Computed values

We ran r2SCAN meta-GGA on the Al_{In} defect in tetragonal Mg2Pd9In in P4/mmm (1 in 4) and found that its DOS within ~0.4 eV of EF is 0.782 states/eV per atom.
When a neutral Co vacancy in TiCoAgAl in P4mm (32-atom cell) is calculated with DFT (PBEsol), the DOS within ~0.4 eV of EF is 0.799 states/eV per atom, the electron spin polarization in an energy window around EF is 5.09 % and the maximum local spin moment is 0.496 Bohr magnetons.
We ran DFT (PBEsol) on Rh substituting for In in PdIn in Pm-3m (6.25% Rh) and found that its DOS within ~0.4 eV of EF is 0.362 states/eV per atom.
We ran AM05 on the Zn_{Fe} defect in orthorhombic FeCo2PtNi4 in Pmmm (1 in 4) and found that its DOS within ~0.4 eV of EF is 1.165 states/eV per atom, its electron spin polarization in an energy window around EF is -56.95 %, its net μ_spin per cell is 32.9 Bohr magnetons and its maximum local spin moment is 2.661 Bohr magnetons.
We ran HISS on the V_{Pd}⁰ defect in tetragonal Mg2PdZn5 in I4/mmm (32-atom cell) and found that its DOS within ~0.4 eV of EF is 0.258 states/eV per atom.
We ran HSE06 hybrid DFT on Sb substituting for Sn in La5AuSn2 in Pbam (12.5% Sb) and found that its DOS within ~0.4 eV of EF is 0.742 states/eV per atom.
We ran r2SCAN+rVV10 on Fe4Rh4Ni5 in P-1 and found that its DOS within ~0.4 eV of EF is 0.680 states/eV per atom, its electron spin polarization in an energy window around EF is -35.10 % and its maximum local spin moment is 3.254 Bohr magnetons.
We ran DFT-LDA on Zn substituting for Fe in FeRh4Si2 in R-3m (1 in 4) and found that its DOS within ~0.4 eV of EF is 0.563 states/eV per atom, its electron spin polarization in an energy window around EF is -36.87 %, its net μ_spin per cell is 12 Bohr magnetons and its maximum local spin moment is 3.064 Bohr magnetons.